Simulation summary

[DD-PBE0 on HSE06 geometries] HfO2 (Pca21, orthorhombic), V(O)-Y(Hf), charge 0, spin 1/2, on the O site with 3 Hf at a mean 2.10 Å, about C1 symmetry, nucleus: O with 3 Hf at 2.02 to 2.21 Å, 4.02 Å from the atom with the most spin (remark: the electron may be partly the host's own): isotropic ¹⁷O hyperfine constant A_iso = -8.63 MHz, anisotropic part b of the ¹⁷O hyperfine interaction (A∥ = a_iso + 2b) = -2.17 MHz, quadrupolar coupling constant χ of oxygen-17 = 1.74 MHz, net unpaired spin inside the atomic Voronoi polyhedron = 0.039 electrons
[r2SCAN+rVV10] Q³ α-cristobalite SiO2(101) surface (4.9 SiOH nm⁻²), band of the antisymmetric N-C stretch of CH3 bonded to N (the highest in wavenumber of 3 such; one mode per cell) at the reacting site after the step Hf-O-H* + SiH(NMe2)3 → Hf-O-SiH(NMe2)2* + HNMe2 (earlier: HfCl4 binds at O-H and loses Cl as HCl, then H2O replaces the grafted group's Cl with OH, releasing HCl (three times)), in-plane cell area of 1.6 nm² (remark: not checked against measurements; the product may have lower forms): IR intensity per cell with the field normal to the surface = 62 km/mol